DFT results

compound	space group	case	functional	workfunction [eV]
titanium monosilicide	#65	(010) facet, 10.5 Å slab	vdW-DF-cx	3.80
PtCoO2 delafossite	-	(11-20) facet, 8.4 Å slab	DFT (PBE)	4.57
MnNi2Ge2	#63	(001) facet, 9.9 Å slab	DFT (PBEsol)	4.80
CoCuSn2	#164	(10-10) facet, 13.8 Å slab	DFT (PBE)	4.20